compound  case  theory  remark  result
HCOOH* → HCO* + OH* step on acac-precovered Ir(211) (1.6 acac nm⁻²)  1.82 nm² cell, acac: acetylacetonate  RPBE//rev-vdW-DF2  the layer has a lower arrangement that the search missed; counts from the reactant's rearranged layer; the top may be too high, as its layer is in a higher form than the reactant's; the search may have missed a lower arrangement of the layer; any barrier to entering the layer is left out  energy of the transition state relative to the gas-phase reactant 0.56 eV
the reaction SiH3Cl* → SiH3* + Cl* on Si-terminated C54-TiSi2(111) precovered with 10.3 CH3 per nm²  1.36 nm² cell  r²SCAN+rVV10//rev-vdW-DF2  the same calculation in rev-vdW-DF2 missed its lab check on clean surfaces' barriers; the layer has a lower arrangement that the search missed; the surface itself rearranges; counts from the reactant's rearranged layer; the top may be too high, as its layer is in a higher form than the reactant's; may include a further rebuilding of the surface; the barrier may be too low, as DFT didn't follow the whole path  energy of the transition state relative to the gas-phase reactant 2.11 eV
the reaction Ru(acac)2(CO)2* → Ru(CH3C(O)CHC(CH2)O)(acac)(CO)2* + H* on Ru(10-15) precovered with 4.1 CH3 per nm²  1.69 nm² cell, acac: acetylacetonate  optB88-vdW//rev-vdW-DF2  the same calculation in rev-vdW-DF2 missed its lab check on clean surfaces' barriers; any barrier to entering the layer is left out  energy of the transition state relative to the gas-phase reactant -1.86 eV
acac ligand detachment from Rh(acac)3* to give Rh(acac)2* + acac* on Rh(111) with Al preadsorbed at 11.4 × 10¹⁴ atoms/cm²  1.57 nm² cell, acac: acetylacetonate  r²SCAN+rVV10//rev-vdW-DF2  the same calculation in rev-vdW-DF2 missed its lab check on clean surfaces' barriers; the layer has a lower arrangement that the search missed; the barrier may be far too high, as the path may not begin at the reactant's lowest pose; the search may have missed a lower arrangement of the layer; the path may rise further; only an estimate, as no saddle converged; the slab's lower magnetic state isn't used; further bonds break past the saddle  energy of the transition state relative to the gas-phase reactant -0.47 eV
reaction Pt(CH3)2(CO)2* → Pt(CH3)2(CO)* + CO* on Si-terminated PtSi(011) (axes b < a < c) precovered with 2.5 H per nm²  cell cross-section 1.58 nm^2  r²SCAN+rVV10//rev-vdW-DF2  the same calculation in rev-vdW-DF2 missed its lab check on clean surfaces' barriers; only an estimate, as no saddle converged  energy of the transition state relative to the gas-phase reactant -1.33 eV; energy of the transition state less that on the clean surface, both relative to the gas -0.09 eV
SiH3Cl* ⟶ SiH2Cl* + H* on a 10.2 nm⁻² F-precovered, Si-terminated IrSi(011) surface (b < a < c)  cell cross-section 1.57 nm^2  rev-vdW-DF2  this method missed its lab check on clean surfaces' barriers; the layer has a lower arrangement that the search missed; the saddle has no imaginary mode on a rigid slab; the surface itself rearranges; counts from the reactant's rearranged layer; the top may be too high, as its layer is in a higher form than the reactant's; the search may have missed a lower arrangement of the layer; may include a further rebuilding of the surface; any barrier to entering the layer is left out; DFT didn't follow the whole path  energy of the transition state relative to the gas-phase reactant -0.24 eV
the reaction SiHCl3* → SiCl3* + H* on Si-terminated NiSi2(111) precovered with 1.7 PF3 per nm²  1.15 nm² cell  RPBE//rev-vdW-DF2  -  energy of the transition state relative to the gas-phase reactant 0.80 eV; energy of the transition state less that on the clean surface, both relative to the gas -0.09 eV
reaction NiCp(NO)* → Ni(NO)* + (Cp)* on Ni-terminated δ-Ni2Si(100) (axes b < a < c) precovered with 3.8 Cl per nm²  cell cross-section 1.05 nm^2  RPBE//rev-vdW-DF2  the barrier may be too high, as the path starts above the reactants' lowest state; the layer rearranges into a higher form than its reference, and a lower one may exist  energy of the transition state relative to the gas-phase reactant 0.54 eV; energy of the transition state less that on the clean surface, both relative to the gas 0.88 eV
reaction TiCpCl3* → TiCl3* + (Cp)* on Al-terminated Al3Ti(110) precovered with 7.1 CH3 per nm²  cell cross-section 1.4 nm^2  r²SCAN+rVV10//rev-vdW-DF2  the same calculation in rev-vdW-DF2 missed its lab check on clean surfaces' barriers; the layer has a lower arrangement that the search missed; the program warned about an electronic state; the layer rearranges into a lower form than its reference; the search may have missed a lower arrangement of the layer; the layer is metastable; only an estimate, as no saddle converged  energy of the transition state relative to the gas-phase reactant 3.04 eV
Mo(CH2CHCH2)4* → Mo(CH2CHCH2)3(CH2CHCH)* + H* on Mo(110) precovered with 9.1 CO/nm²  cell cross-section 1.75 nm^2  optB88-vdW//rev-vdW-DF2  the same calculation in rev-vdW-DF2 missed its lab check on clean surfaces' barriers; a lower path may have been missed  energy of the transition state relative to the gas-phase reactant -0.39 eV
elementary step SiH3N(CH3)2* → N(CH3)2* + SiH3* on CoSi(100) (Co/Si termination) precovered with 1.9 Cp per nm²  cell cross-section 1.56 nm^2  RPBE//rev-vdW-DF2  -  energy of the transition state relative to the gas-phase reactant 0.63 eV
Al(acac)(CH3)2(a) = Al(acac)(CH3)(a) + CH3(a) on Pt(111)  acac: acetylacetonate  rev-vdW-DF2  this method missed its lab check  energy of the transition state relative to the gas-phase reactant -1.47 eV
elementary step SiHCl3* → SiCl3* + H* on the Rh-precovered (20.2 per nm²) Si-terminated RhSi(011) surface of MnP type, axes b < a < c  cell cross-section 1.58 nm^2  rev-vdW-DF2  this method missed its lab check on clean surfaces' barriers; the path may rise further; only an estimate, as no saddle converged; further bonds break past the saddle  energy of the transition state relative to the gas-phase reactant -0.63 eV
surface reaction C2H2* → CHC* + H* on CsCl-type RuSi (110), Ru/Si-terminated, carrying 14.4 Si per nm² beforehand  cell cross-section 0.97 nm^2  optB88-vdW//rev-vdW-DF2  the same calculation in rev-vdW-DF2 missed its lab check on clean surfaces' barriers; the barrier may be too high, as the path starts above the reactants' lowest state; the surface itself rearranges; the barrier may be too low, as DFT didn't follow the whole path  energy of the transition state relative to the gas-phase reactant -0.46 eV; energy of the transition state less that on the clean surface, both relative to the gas 0.03 eV
the reaction SiCl4* → SiCl3* + Cl* on Si-terminated tetragonal MoSi2(112) precovered with 6.5 Br per nm²  1.24 nm² cell  RPBE//rev-vdW-DF2  the layer has a lower arrangement that the search missed; the surface itself rearranges; the layer rearranges into a higher form than its reference, and a lower one may exist  energy of the transition state relative to the gas-phase reactant 3.54 eV
elementary reaction WF6* → WF5* + F* on Si-terminated WSi2(112) (tetragonal phase) at a preadsorbed Si coverage of 14.5 nm⁻²  cell cross-section 1.24 nm^2  r²SCAN+rVV10//rev-vdW-DF2  the same calculation in rev-vdW-DF2 missed its lab check on clean surfaces' barriers; the search may have missed a lower arrangement of the layer; the saddle is mainly another motion than the bond's breaking; the top lies below the separated reactants or products  energy of the transition state relative to the gas-phase reactant -0.54 eV